| compound | system | theory | remark | induced polarization along the film normal at E = 1 MV/cm (softer bias polarity) [μC cm⁻²] | electrostatic energy density stored at 1 MV/cm in the dielectrically softer direction along the film normal [J/cm³] |
|---|---|---|---|---|---|
| rutile TiO2 with 2 Ti replaced by Al and 1 oxygen vacancy in a supercell of 16 formula units | lowest arrangement found, (101) film at -2% biaxial strain, space group P1, the ideal rutile cell's axes, single domain at 0 K and fixed strain | r2SCAN+rVV10 with PBEsol's Born charges and ε∞ | this method missed its lab check; the rutile cell can't hold a distortion that may lower it; for one orientation of the dopants; the cell is polar, so this may be a frozen ferroelectric's response; r2SCAN+rVV10 missed a lab check of how strain shifts anatase's soft mode; undoped rutile TiO2 comes out much too soft | 15.76 | 6.66 |
| rutile TiO2 with 2 Ti replaced by Ga and 1 oxygen vacancy in a supercell of 8 formula units | lowest arrangement found, (110) film clamped to the lattice of RuO2, space group P1, the ideal rutile cell's axes a ≤ b, single domain at 0 K and fixed strain | PBEsol | the same calculation in r2SCAN+rVV10 missed its lab check; for one orientation of the dopants; the cell is polar, so this may be a frozen ferroelectric's response; r2SCAN+rVV10 missed a lab check of how strain shifts anatase's soft mode; undoped rutile TiO2 comes out much too soft | 9.84 | 5.54 |